DFT results

monoclinic Zr2NiS4 (Cm, #8), neutral Zr_Ni, 35-atom cell by WC → calculated electronic gap between occupied and empty levels 0.000 eV
Ca2CdAsSb (Cmc21), (100) surface, 8.8 Å film by BLYP → EA 2.89 eV
LaPd8Cu4 (C2/m), neutral Pd vacancy (14-fold site), 26-atom cell by DFT-r2SCAN → electronic DOS in a window of about ±0.4 eV centered on the Fermi energy 0.636 states/eV per atom
tetragonal Ni3GeSe4 (I-42m, #121), neutral Va_Ni (site 2 of 2), 32-atom cell by DFT (LDA) → electronic DOS in a window of about ±0.4 eV centered on the Fermi energy 0.815 states/eV per atom
tetragonal SrRuFeGe2 (I-4m2, #119), Ga_Ge, 25% Ga by PBEsol+DMFT → largest paramagnetic-state d-shell local moment at long times 1.641 μ_B, largest unscreened (instantaneous) d-shell local moment 2.232 μ_B
rhombohedral SrLa2HfO6 (R3, #146), neutral Va_Sr, 40-atom cell by DFT-r2SCAN → total spin moment per cell 2 μ_B, maximum local spin moment 0.294 μ_B
tetragonal TaSn2(101) surface (I4/mcm, #140), 10.8 Å film by DFT-PBEsol → surface energy per unit area 1.26 J/m2
cubic NbFeCo4 (F-43m, #216), neutral Fe_Nb, 24-atom cell by DFT-PBEsol → electronic DOS in a window of about ±0.4 eV centered on the Fermi energy 1.271 states/eV per atom, electron spin polarization in an energy window around EF -51.63 %, total spin moment per cell 32.42 μ_B, maximum local spin moment 2.807 μ_B
triclinic Pt4Cu2Al9 (P-1, #2), Ag_Cu, 1 in 4 by PET-OMat-S (machine-learned potential) → substitution energy 0.49 eV
trigonal AsS2 (P-3m1, #164) by rev-vdW-DF2 → B0 42 GPa
orthorhombic AgAl(001) surface (Pmmn, #59), 14.2 Å film by DFT-r2SCAN → workfunction 4.00 eV
Ir2Cu2S5O (P1) by SevenNet-l3i5 (machine-learned potential) → Debye characteristic temperature from elastic data 224.0 K
rhombohedral V2Mo3 (R-3m, #166) by PET-OMAD-S (machine-learned potential) (remark: without LO-TO splitting) → ω_max(Γ) 267 cm-1
monoclinic Ba4SnPbBi5 (Pm, #6) by HISS → electronic DOS in a window of about ±0.4 eV centered on the Fermi energy 0.341 states/eV per atom, E_mix (ref. Ba4Sn2Bi5 and Ba4Pb2Bi5, both P2/m) -1.160 meV atom⁻¹
monoclinic ordered WS1.5Te0.5 (C2/m, #12), 2D sheet, 2 layers by r²SCAN+D3(BJ) → hole effective mass (harmonic mean over directions) 0.732 m0
triclinic BiTaO4 (P-1, #2) by SevenNet-l3i5+D3(BJ) (machine-learned potential) → E_form -2.28 eV/atom
monoclinic Hf2PdSi2 (C2/m, #12) by DFT-PBEsol → electronic DOS in a window of about ±0.4 eV centered on the Fermi energy 0.416 states/eV per atom
YAgSn, film with its surfaces parallel to the (10-10) planes, about 8 Å thick, with Au for the outermost Ag by DFT-PBEsol → electronic DOS in a window of about ±0.2 eV centered on the Fermi energy 0.625 states/eV per atom
HfPt2, film with its surfaces parallel to the (101) planes, about 13 Å thick ({301} on the underlying tetragonal axes), with Pd for the outermost Pt by HISS+SOC → electronic DOS in a window of about ±0.2 eV centered on the Fermi energy 0.313 states/eV per atom
triclinic Cs2Bi2O5 (P1, #1) by AM05 (remark: doubtful) → hole effective mass (harmonic mean over directions) 1.169 m0
monoclinic NaLiZnSe2(110) surface (C2/m, #12), 7.6 Å film by r²SCAN+D3(BJ)-ATM → EA 2.71 eV
NaMnBi (P4/nmm), neutral Bi vacancy, 24-atom cell by DFT (LDA) (remark: doubtful: the moment doesn't fit the electron count, so bands are partly filled on this k-mesh) → total spin moment per cell 0.523 μ_B, maximum local spin moment 3.527 μ_B
titanite-type CaGe2O5 (C2/c), V substituting for Ca, 1 in 4 by LC-ωPBE (remark: doubtful) → calculated largest spacing between adjacent energy levels near the Fermi level 7.770 eV
cubic CsBaIrH6 (F-43m, #216), neutral Ba_i, 72-atom cell, from the pure elements by PET-OMat-S+D3(BJ) (machine-learned potential) → energy of formation 1.08 eV